Calculated properties

Compound & Symmetry & Case & Method & Remark & Result \\
\hline
CeSnBi2 & C2/m & - & DFT-r2SCAN & - & DOS within ~0.4 eV of E_F 1.799 states/eV per atom \\
Sc8C3O & R-3m & C_i^× defect, 48 atoms/cell & DFT-HSE06 & - & DOS within ~0.4 eV of E_F 0.363 states/eV per atom \\
KPbF2Br & Cmcm & - & vdW-DF-cx & doubtful: it includes the strain energy of another functional's geometry & E_f -2.37 eV per atom \\
Cu3Sn (100) surface & I4/mmm & 5.7 Å thick & DFT-PBEsol & - & γ_surf 1.27 J m-2 \\
tetragonal HfO2 & - & Co_Hf defect, with 25% cobalt & DFT-r2SCAN & - & total spin magnetic moment of the cell 5 μB; maximum local spin moment 3.157 μB \\
Cs2AgAuTe2 & P-6m2 & - & DFT-PBEsol & without LO-TO splitting & highest Γ-point phonon frequency 145 cm^-1 \\
Ca2PtAu & Fm-3m & - & MS0 & - & DOS within ~0.4 eV of E_F 0.450 states/eV per atom \\
CrAl & P4/nmm & (100) surface, 11.9 Å film & PET-OMat-S (machine-learned potential) & - & γ_surf 2.37 J m-2 \\
cubic antiperovskite Ca3GeO & - & Sc_Ca defect, substitution level 1/24 & rSCAN & doubtful: it includes the strain energy of another functional's geometry & substitutional energy 0.55 eV \\
CaLa4Au5 & P4/mmm & - & optB88-vdW & - & DOS within ~0.2 eV of E_F 0.856 states/eV per atom \\
Ca2SCl2 & R-3m & sheet, 2 layers & r2SCAN+D3(BJ) & - & electron affinity (EA) 3.22 eV \\
La4Zn4SiGe3 & C2 & - & MACE-MPA-0 (machine-learned potential) & - & polycrystalline shear wave velocity 2.709 km/s; Debye temperature (elastic) 312.9 K \\
HoPO4 (110) surface & I4_1/amd & 9.8 Å thick & DFT-HSE06 & - & maximum local spin moment 3.941 μB \\
TiCoAl4 & - & (010)-oriented slab, thickness: approx. 10 Å, indexing: ordered cell, substitution: Pt for outermost Al & DFT (LDA) & - & WF 4.89 eV \\
KMg2Cd2As3 (11-20) surface & R-3m & 8.8 Å thick & DFT-r2SCAN & - & electron affinity (EA) 3.26 eV \\
Nb7B6S & P-1 & close pair & DFT-r2SCAN & - & DOS within ~0.4 eV of E_F 0.357 states/eV per atom \\